DFT results

| Compound | Space group | System | experimental value | Theory | Remark | Result |
|---|---|---|---|---|---|---|
| Na<sub>3</sub>TeF | Pm-3m | at p = 4 GPa | - | DFT-r2SCAN | - | theoretical lowest direct band-gap energy E<sub>dir</sub> 3.810 eV |
| NiTiGe | Pnma | (001) plane strained biaxially by +0.75% | - | DFT-r2SCAN | - | mean atomic volume 13.8 Å3/atom |
| Y<sub>2</sub>SbTe | R-3m | - | - | optB88-vdW | - | average DOS within approximately ±0.2 eV of the Fermi level 0.423 states/eV per atom; ⟨v<sub>F</sub>⟩ 6.336 10⁵ m/s |
| Rb<sub>2</sub>CsSbF<sub>6</sub> | R3 | - | - | DD-r²SCANH | - | theoretical energy band gap 8.23 eV |
| CoPSe | Pmn21 | - | - | vdW-DF-cx | - | enthalpy of formation -0.46 eV per atom |
| ordered CdSe<sub>0.6</sub>Te<sub>0.4</sub> | R3m | ε_[0001] = -1.5%, uniaxial | - | DFT-r2SCAN | - | lowest zone-center optical phonon frequency (negative if imaginary) 21.04 1/cm |
| zircon VScO<sub>4</sub> | - | - | - | DFT-r2SCAN | - | max. Γ phonon freq. (computed cell) 938.1 1/cm |
| ordered Mg<sub>0.25</sub>Zn<sub>0.75</sub>S<sub>0.5</sub>Se<sub>0.5</sub> | R3m | ε_[0001] = +0.5%, uniaxial | - | r²SCAN+D3(BJ) | - | mean atomic volume 21.6 Å3/atom |
| Li2BaCaAs2 | P-3m1 | - | - | r²SCAN+SOC | - | theoretical energy band gap 0.95 eV |
| Sn<sub>2</sub>CuNi<sub>3</sub> | P6/mmm | - | - | DFT (LDA) | doubtful: it includes the strain energy of another functional's geometry | enthalpy of formation -0.05 eV per atom |
| Pd<sub>5</sub>Mn | Cmmm | - | - | DFT-HSE06 | - | average DOS within approximately ±0.2 eV of the Fermi level 0.399 states/eV per atom; DOS spin polarization near E<sub>F</sub> -47.12 %; highest spin moment of any atom 4.451 μB |
| TiSrO<sub>3</sub> | P2<sub>1</sub>/m | - | - | DFT-PBEsol | - | lowest zone-center optical phonon frequency (negative if imaginary) 62.00 1/cm |
| NiPtLaSi | R3m | using the LaPtNiAl cell parameters | - | HISS+SOC | - | average DOS within approximately ±0.2 eV of the Fermi level 0.384 states/eV per atom; ⟨v<sub>F</sub>⟩ 7.066 10⁵ m/s |
| AlNaS<sub>2</sub> | R3m | - | - | PET-MAD-S 1.6 (machine-learned potential) | - | lowest zone-center optical phonon frequency (negative if imaginary) 133.4 1/cm; average κ<sub>L</sub> at 300 K 6.263 W/(m K); κ<sub>ph</sub>(300 K) perpendicular to the c axis 7.868 W/(m K); lattice thermal conductivity parallel to c (300 K) 3.054 W/(m K); lattice thermal conductivity (κ<sub>xx</sub> + κ<sub>yy</sub> + κ<sub>zz</sub>)/3 at 300 K with one isotope per element 6.289 W/(m K) |
| TlLi<sub>2</sub>SbO<sub>4</sub> | I-42m | - | - | DFT (LDA) | - | electron effective mass m* 0.94 m₀ |
| ordered InAs<sub>0.75</sub>Sb<sub>0.25</sub> | R3m | (0001) plane strained biaxially by -1% | - | PET-OMAD-S (machine-learned potential) | - | lowest zone-center optical phonon frequency (negative if imaginary) 30.00 1/cm |
| ZnIrNb | P-62m | - | - | PBEsol+DMFT | - | max. long-lived d moment (PM state) 0.140 μB; maximum short-time (τ = 0) d-shell moment 1.742 μB; quasiparticle mass enhancement 1.072 |
| ordered HgSe<sub>0.5</sub>Te<sub>0.5</sub> | R3m | - | - | PET-OMat-S (machine-learned potential) | - | lowest zone-center optical phonon frequency (negative if imaginary) 19.66 1/cm |
| Sc<sub>3</sub>As<sub>2</sub>Bi | P-3m1 | - | - | MACE-MPA-0 (machine-learned potential) | without LO-TO splitting | maximum zone-center phonon frequency (no LO-TO splitting) 236 1/cm |
| BaCdOSe | P63mc | -0.75% biaxial strain in the (0001) plane | - | DFT-r2SCAN | - | mean atomic volume 25.3 Å3/atom |
| Zn5S2SeTe2 | Cm | +2% biaxial strain in the (001) plane, other dimensions held | - | DFT-HSE06 | - | lowest zone-center optical phonon frequency (negative if imaginary) 54.90 1/cm |
| ordered Sn<sub>0.25</sub>Ge<sub>0.75</sub>S | Pm | - | - | r²SCAN+rVV10 | - | density 4.404 g cm⁻³; mean nearest-neighbour (NN) spacing 2.452 Å; lattice parameter along the a axis 4.432 Å; b lattice parameter 3.694 Å; unit cell dimension c 10.71 Å; conventional unit cell angle β 90.09 ° |
| ordered Ca<sub>2</sub>AsCl<sub>0.5</sub>I<sub>0.5</sub> | R-3m | - | - | DFT-HSE06 | without LO-TO splitting | maximum zone-center phonon frequency (no LO-TO splitting) 238 1/cm |
| FeNbO4 | F222 | - | FeNbO4 (phase not stated): band gap 2.05 eV (indirect, photoelectrolysis quantum efficiency) | DFT-HSE06 | - | theoretical energy band gap 2.85 eV |